[r2SCAN+SOC] Zr3WTiC5 (R3m), Hf substituting for Zr (site 3 of 3), 16.7% Hf: density of states within about 0.4 eV of the Fermi level = 0.220 states/eV per atom
[DFT-r2SCAN] Sn3HfTe4S4, two-dimensional (2D) nanosheet: density of states within about 0.4 eV of the Fermi level = 0.174 states/eV per atom
[DFT-PBE] CaLaCu4Ge4 (C2/m): density of states within about 0.4 eV of the Fermi level = 0.335 states/eV per atom
[DFT (LDA)] PdIrGe (P4/nmm), Ge_Pd^{0}, 24-atom supercell: density of states within about 0.4 eV of the Fermi level = 0.513 states/eV per atom
[LAK] V3AsP2 (Cmcm): density of states within about 0.4 eV of the Fermi level = 0.613 states/eV per atom
[PBE+D3(BJ)] NbWSe2Te2 (P3m1) (remark: doubtful): density of states within about 0.4 eV of the Fermi level = 0.457 states/eV per atom
[DFT-r2SCAN] PbSnSi4Ge6 (Pm): density of states within about 0.4 eV of the Fermi level = 0.038 states/eV per atom
[DFT-PBE] NiCo2Si6 (Immm): density of states within about 0.4 eV of the Fermi level = 0.247 states/eV per atom
[DFT-PBE] L10 PtPd (P4/mmm) (remark: doubtful): density of states within about 0.4 eV of the Fermi level = 1.582 states/eV per atom
[DFT-PBEsol] AlMoTi2 (Fm-3m), V_Al^{0}, 32-atom supercell: density of states within about 0.4 eV of the Fermi level = 0.812 states/eV per atom
[DFT-r2SCAN] rhombohedral Sb, Ge_Sb, on 1 of 32 sublattice sites (remark: doubtful): density of states within about 0.4 eV of the Fermi level = 0.150 states/eV per atom
[DFT-PBEsol] CuPt-ordered Ga2AsSb (R3m), Se substituting for As, 1 in 7: density of states within about 0.4 eV of the Fermi level = 0.120 states/eV per atom
[DFT (LDA)] NbSiC2 (P63mc), Si_Nb^{0}, 32-atom supercell: density of states within about 0.4 eV of the Fermi level = 0.369 states/eV per atom
[DFT-PBE] Ir3Hf (Pm-3m): density of states within about 0.4 eV of the Fermi level = 0.718 states/eV per atom
[vdW-DF] NbTaC2 (P-6m2) (remark: doubtful): density of states within about 0.4 eV of the Fermi level = 0.391 states/eV per atom
[DFT (LDA)] In3YN4 (Pm-3m): density of states within about 0.4 eV of the Fermi level = 0.252 states/eV per atom
[MS2] Sc2AgNaTe2Se2 (P4/mmm): density of states within about 0.4 eV of the Fermi level = 0.251 states/eV per atom
[WC] TiHf2N3 (C2/m): density of states within about 0.4 eV of the Fermi level = 0.367 states/eV per atom
[DFT-r2SCAN] MgAu2 (I4/mmm), Zn_Mg, with 20% zinc: density of states within about 0.4 eV of the Fermi level = 0.273 states/eV per atom
[DFT-PBEsol] ZrCo2Si2 (I4/mmm), Fe_Co, with 25% iron: density of states within about 0.4 eV of the Fermi level = 0.613 states/eV per atom
[DFT (LDA)] W3Ge2Si4 (Fmm2), neutral W vacancy (next to 2 Ge and 8 Si), 27-atom cell: density of states within about 0.4 eV of the Fermi level = 0.189 states/eV per atom
[PBE+D3(BJ)] VWS2Te2 (P3m1), Br_Te (next to 3 V), on 1 of 8 sublattice sites (remark: doubtful): density of states within about 0.4 eV of the Fermi level = 0.351 states/eV per atom, spin polarisation near the Fermi level = -22.28 %
[DFT-r2SCAN] NbMoS4 (P-6m2), V_S^{0} (next to 3 Nb), 24-atom supercell: density of states within about 0.4 eV of the Fermi level = 0.247 states/eV per atom
[DFT-PBE] Nb4CN2 (I-4m2), P_N (site 2 of 2), on 1 of 10 sublattice sites: density of states within about 0.4 eV of the Fermi level = 0.468 states/eV per atom
[DFT-PBE] rock-salt NbC (Fm-3m), neutral Nb vacancy, 54-atom cell: density of states within about 0.4 eV of the Fermi level = 0.339 states/eV per atom
[revPBE] o-RuZrP: density of states within about 0.4 eV of the Fermi level = 0.551 states/eV per atom
[DFT-r2SCAN] NiS (P-3m1), Se_S, on 1 of 18 sublattice sites: density of states within about 0.4 eV of the Fermi level = 0.713 states/eV per atom
[DFT-r2SCAN] ZrHfC2 (P4/mmm), O_C (next to 2 Hf and 4 Zr), with 25% oxygen: density of states within about 0.4 eV of the Fermi level = 0.211 states/eV per atom
[DFT-PBEsol] Ni2PtMn3Sb3 (P3m1), V_Mn^{0} (next to 4 Ni), 36-atom supercell: density of states within about 0.4 eV of the Fermi level = 0.350 states/eV per atom, spin polarisation near the Fermi level = 58.38 %, net spin moment of the cell = 41.2 μB, largest spin moment on one atom = 3.522 μB
[DFT-r2SCAN] NbWS2Te2 (P3m1) (remark: doubtful): density of states within about 0.4 eV of the Fermi level = 0.430 states/eV per atom
[DFT-PBE] SnCd2Se3 (P-3m1), Ga_Sn, on 1 of 4 sublattice sites: density of states within about 0.4 eV of the Fermi level = 0.159 states/eV per atom
[DFT (LDA)] Si3Ge2Sn (P3m1): density of states within about 0.4 eV of the Fermi level = 0.098 states/eV per atom